Formula	Case	Method	Remark	Result
amorphous indium gallium zinc oxide with an atomic ratio of In:Ga:Zn = 2:3:1	Ga atom (bonded to 4 O; 3.56 Å from the defect) at interstitial H (charge -1; as H on metal; nearest metals Zn at 1.7 Å, Zn at 2.0 Å, In at 2.4 Å, In at 2.8 Å and Ga at 3.6 Å)	LAK on r²SCAN geometries	such values missed their lab check; a learned potential made the glass; usually not the lowest form at this charge; includes a lasting rearrangement of the glass	C_Q(⁷¹Ga) -17.5 MHz
amorphous indium gallium zinc oxide with an atomic ratio of In:Ga:Zn = 1:4:1	Ga atom (bonded to 5 O; 3.73 Å from the defect) at an O vacancy holding one H (charge -1; as H on metal; the missing O was bonded to 1 In, 1 Ga and 1 Zn; nearest metals Ga at 1.7 Å, In at 2.0 Å, Zn at 2.2 Å, Ga at 3.2 Å and Ga at 3.7 Å)	LAK on r²SCAN geometries	such values missed their lab check; a learned potential made the glass; metals trap two of the electrons, and in HSE06 such forms are almost never as stable as charge +1	C_Q(⁷¹Ga) 21.9 MHz
amorphous InGaO_x (In/Ga = 1/2)	Ga atom (bonded to 5 O; 2.98 Å from the defect) at interstitial H (charge +1; as a hydroxyl; nearest metals Ga at 2.3 Å, Ga at 2.5 Å, Ga at 2.6 Å, In at 2.8 Å and In at 2.9 Å)	r2SCAN meta-GGA	such values missed their lab check; a learned potential made the glass	C_Q(⁷¹Ga) 14.7 MHz; ηQ 0.27
amorphous InGaO_x (In/Ga = 2/1)	Ga atom (bonded to 4 O; 3.82 Å from the defect) at interstitial H (charge -1; as H on metal; nearest metals In at 1.9 Å, In at 2.0 Å, In at 2.3 Å, Ga at 3.2 Å and In at 3.3 Å)	LAK on r²SCAN geometries	such values missed their lab check; a learned potential made the glass; usually not the lowest form at this charge	C_Q(⁷¹Ga) 12.7 MHz
amorphous InGaO_x (In/Ga = 1/5)	Ga atom (bonded to 4 O; 2.82 Å from the defect) at interstitial H (charge -1; as a hydroxyl; nearest metals Ga at 2.3 Å, Ga at 2.8 Å, Ga at 2.8 Å, Ga at 2.8 Å and Ga at 3.2 Å)	HSE06 on r²SCAN geometries	such values missed their lab check; a learned potential made the glass; the structure isn't a minimum in HSE06; metals trap two of the electrons, and in HSE06 such forms are almost never as stable as charge +1; the sign means little, as η is near 1	C_Q(⁷¹Ga) -14.8 MHz
amorphous indium gallium zinc oxide with an atomic ratio of In:Ga:Zn = 1:3:6	Ga atom (bonded to 4 O; 3.79 Å from the defect) at an O vacancy (charge +2; the missing O was bonded to 2 Ga and 1 Zn; nearest metals Ga at 1.8 Å, Zn at 1.9 Å, Ga at 2.7 Å, In at 3.1 Å and Zn at 3.1 Å)	r2SCAN meta-GGA	such values missed their lab check; a learned potential made the glass	C_Q(⁷¹Ga) -15.7 MHz; ηQ 0.79
amorphous indium gallium zinc oxide with an atomic ratio of In:Ga:Zn = 2:1:2	Ga atom (bonded to 4 O; 2.67 Å from the defect) at an O vacancy with one H 3.5 Å away (charge -1; as H on metal; the missing O was bonded to 2 In and 1 Zn; the metals nearest to the vacant site are In at 1.6 Å, Zn at 1.7 Å, Zn at 1.8 Å, In at 3.6 Å and Zn at 4.0 Å)	HSE06 on r²SCAN geometries	such values missed their lab check; a learned potential made the glass; metals trap two of the electrons, and in HSE06 such forms are almost never as stable as charge +1	C_Q(⁷¹Ga) 15.7 MHz
amorphous GaZnO_x (Ga/Zn = 2/1)	Ga atom (bonded to 4 O; 2.94 Å from the defect) at interstitial H (charge -1; as a hydroxyl; nearest metals Ga at 2.4 Å, Zn at 2.5 Å, Zn at 2.6 Å, Zn at 2.6 Å and Ga at 2.7 Å)	LAK on r²SCAN geometries	such values missed their lab check; a learned potential made the glass; metals trap two of the electrons; includes a lasting rearrangement of the glass	C_Q(⁷¹Ga) 15.3 MHz